With r2SCAN, we obtain for the (312) surface of Zr2Si (dizirconium silicide) (I4/mcm, No. 140) a work function of 3.7 eV.
With LDA, we obtain for the (10-10) surface of InHf3N2 (P63/mmc, No. 194) a work function of 3.7 eV.
With LDA, we obtain for the (631) surface of Mo5Cr4 (I4/mmm) (no spin) a work function of 4.4 eV.
Calculations on the (530) surface of PtAg2S (Cmcm, No. 63) with RPBE yield a work function of 4.3 eV.